Calculated properties

Within ωB97M-V//ωB97X-D3(BJ), the gas-phase dissociation MnCp(CO)2(OH2) → Mn(CO)2(OH2) + Cp (remark: not checked against measurements; the double hybrid and the other functionals disagree; spin-contaminated) is found to have a bond dissociation energy (BDE) at 0 K of 3.82 eV.

Within r2SCAN-D4//ωB97X-D3(BJ), the gas-phase dissociation MoO2(NH2)(iPr-amd) → MoO(NH2)(iPr-amd) + O (iPr-amd: N,N'-diisopropylacetamidinato) (remark: not checked against measurements) is found to have a bond dissociation energy (BDE) at 0 K of 6.19 eV.

cleavage of the BCl(NC₄H₈)–Cl bond in gas-phase BCl₂(NC₄H₈) (ligand: pyrrolidino) was studied in PBE0-D3(BJ)//ωB97X-D3(BJ) (remark: not checked against measurements), where its bond dissociation energy (BDE) at 0 K equals 5.13 eV.

Within B2GP-PLYP-D3(BJ)//ωB97X-D3(BJ), the gas-phase dissociation GeCl3(hfac) → GeCl3 + hfac (hfac: hexafluoroacetylacetonato) (remark: not checked against measurements) is found to have a bond dissociation energy (BDE) at 0 K of 3.19 eV.

Within CCSD(T)//ωB97X-D3(BJ), the gas-phase dissociation ScCl2(NMe2) → ScCl2 + NMe2 (remark: not checked against measurements) is found to have a bond dissociation energy (BDE) at 0 K of 4.32 eV.

Within CCSD(T)//ωB97X-D3(BJ), the gas-phase dissociation Hnacnac → CH3NC(CH3)CHC(CH3)NH + CH3 (parent molecule: N,N'-dimethyl-2,4-pentanediimine (enamine)) (remark: not checked against measurements) is found to have a bond dissociation energy (BDE) at 0 K of 3.07 eV.

vapor-phase Fe(CO)₃(PF₃) splitting into neutral Fe(CO)₃ and PF₃ fragments was studied in B2GP-PLYP-D3(BJ)//ωB97X-D3(BJ) (remark: not checked against measurements; a ground state's spin is unsure; spin-contaminated), where its bond dissociation energy (BDE) at 0 K equals 1.85 eV.

Within B2GP-PLYP-D3(BJ)//ωB97X-D3(BJ), the gas-phase dissociation Hf(NMe2)3(NSi2H6) → Hf(NMe2)2(NSi2H6) + NMe2 (remark: not checked against measurements) is found to have a bond dissociation energy (BDE) at 0 K of 4.24 eV.